Computed values

Formula & Case & Theory & Remark & Infrared intensity per cell for polarization perpendicular to the surface [km/mol] \\
\hline
OH-terminated amorphous SiO$_{2}$ (4.1 OH nm⁻²) & band of the bend of OH bonded to Si (mixed with the motion of the slab's own bonds; the 3rd highest in wavenumber of 3 such; one mode per cell) at the reacting site before the step O-H* + SiMe3(NEt2) → O-SiMe2(NEt2)* + CH4, 1.5 nm² per periodic cell & rev-vdW-DF2 & not checked against measurements; one small patch, and a learned potential made the glass; less sure, as it couples to atoms that were held & 15 \\